Calculated properties

formula	symmetry	theory	result
CaY2Se3	Immm	r2SCAN	mean Ca Bader volume 13.4 Å^3; mean Y Bader volume 16.4 Å^3; mean Se Bader volume 33.4 Å^3
Na2LaCeSe4	P2/m	r²SCAN+rVV10	mean Na Bader volume 9.9 Å^3; mean La Bader volume 21.9 Å^3; mean Ce Bader volume 21.3 Å^3; mean Se Bader volume 39.7 Å^3
Cs2Yb2BiAs	P4mm	r²SCAN+rVV10	mean Cs Bader volume 43.4 Å^3; mean Yb Bader volume 21.0 Å^3; mean Bi Bader volume 58.1 Å^3; mean As Bader volume 49.2 Å^3
NH4Sn(HPO4)F	Pnma	r²SCAN+rVV10	mean N Bader volume 14.5 Å^3; mean H Bader volume 2.2 Å^3; mean Sn Bader volume 22.2 Å^3; mean P Bader volume 2.8 Å^3; mean O Bader volume 15.8 Å^3; mean F Bader volume 15.6 Å^3